Computed values

Calculations on Hf2Ta5Ge2C6 (#164) (face: (1 0 5)) with a learned potential, on slabs that it relaxed and DFT didn't yield an area-weighted surface energy of the Wulff shape (MLIP-relaxed slabs, no DFT relaxation) of 1.69 J/m², a surface area share of the dominant form in the equilibrium morphology (slabs relaxed by ML potential, not DFT) of 56 %, a flatness of the Wulff polyhedron based on surface slabs relaxed only with a machine-learned force field of 1.99, a Wulff shape elongation (MLIP-relaxed slabs, no DFT relaxation) of 1, a Wulff particle sphericity Ψ (surface slabs relaxed by a machine-learning force field, not DFT) of 0.79 and a relative area of the {105} form in the equilibrium morphology (slabs optimised with a machine-learning force field, not by DFT) of 56 %.
With r²SCAN+rVV10, we obtain for In3SbSe3 (#62) a formation energy E_f of the most favorable swap defect between two different elements of 2.21 eV.
Calculations on Ag2TlP2 (Cmcm) with r2SCAN yield a density of 7.33 g/cm^3, a signed distance to the hull of all other phases (positive above) of 69 meV per atom and a total DOS at the Fermi energy of 0.34 per eV per atom.
Calculations on In2Se5 (#11) with r²SCAN+rVV10 yield a ΔEf of -0.43 eV/atom.